formula, case, method, remark, average ionization potential of the two surfaces [eV], electron affinity averaged over both surfaces [eV], calculated band gap (counting any surface states) [eV]
a free-standing (100) film of 8 cation layers cut from tetragonal (P42/nmc) Hf0.5Zr0.5O2, "indexed on a 3.6 × 3.6 × 5.2 Å cell, Hf and Zr in alternate planes, with 1 NH3 taken up on each face per 37 Å² cell", one-shot HSE06 on r2SCAN+rVV10 orbitals and geometries, not checked against measurements; it may have no barrier to the lower form; sensitive to the arrangement of H; only metastable; the k-mesh can miss a band edge, 6.38, 1.21, 5.16